| crystal | space group | system | theory | result |
|---|---|---|---|---|
| Sn4AsSeS2 | P2/m, No. 10 | - | r2SCAN | N(E) within ~0.4 eV of EF 0.341 states/eV per atom |
| VMn3Te8 (vanadium manganese telluride) | R-3m, No. 166 | free-standing 2D crystal, layer number N = 1 | r2SCAN+rVV10 | electron work function 4.98 eV |